Calculations on Sr2BeO3 (space group Cmce) with DFT (r2SCAN) yield an electron occupation of the 2p subshell per oxygen atom of 5.2 and a centre of gravity of the occupied O 2p states with respect to the top of the valence band of -1.45 eV.
With DFT (r2SCAN), we obtain for Sr2CuAl (space group Amm2) an elastic constant C44 of 21.9 GPa, an elastic constant C55 of 8.9 GPa and an elastic constant C66 of 9.1 GPa.
Calculations on La2Pd3ZnSb4 (space group P-4m2, tetragonal) with DFT (r2SCAN) yield an imaginary dielectric function ε2 (interband only) at 3 eV of 13 and an imaginary dielectric function ε2 (interband only) at 5 eV of 8.9.
Calculations on La3Au4Zn2 (space group C2/m, monoclinic) with DFT (r2SCAN) yield a R(450 nm) of 48 %, a R(550 nm) of 59 %, a R(633 nm) of 71 % and a R(650 nm) of 72 %.
Calculations on Tl2Cu3CrF12 (space group C2/m, monoclinic) with r2SCAN+U yield a volume of 14.6 Å³/atom.
With r2SCAN+rVV10, we obtain for C16H18ClNO2S (space group P-1, triclinic) a computed min. direct gap of 3.76 eV.
With DFT (r2SCAN), we obtain for YMgAlGe2 (space group P3m1) a ratio of absorption cross-section to particle volume for a small sphere suspended in water at wavelengths of 400 to 700 nm of 8.9 μm²/μm³ and a ratio of absorption cross-section to particle volume for a small sphere suspended in water at wavelengths of 700 to 1350 nm of 2.9 μm²/μm³.
With r2SCAN+rVV10 shifted to the HSE06 gap, we obtain for Rb2US2Br2 (space group I4/mmm, tetragonal) a computed absorption onset relative to the band gap of 0.26 eV, a direct absorption edge (α = 10 μm⁻¹) of 2.88 eV, a linear absorption coefficient (direct transitions, 589 nm) of 0.00 per μm and a theoretical maximum power conversion efficiency of a 0.5 μm thick solar cell from direct absorption of 9.2 %.